Simulation summary

porous organosilicate glass (SiCOH) with a CH3:Si ratio of 2:3 (Si27C18O45H54 model), reaction Si-O + H2 → Si-H + H-O of one molecule with one Si-O bond, at one 1.63 Å bond picked as typical, with the attacked Si bonded to 3 O and 1 C, and the leaving O to 2 Si at an angle of 133° to the bond, in the product by r2SCAN+rVV10 (remark: the glass is a bond-switching model) → distance from the attacked Si to the leaving O 2.92 Å, distance from the attacked Si to the molecule's attacking H 1.48 Å, distance from the molecule's attacking H to the transferred H 3.17 Å, distance from the leaving O to the transferred H 0.97 Å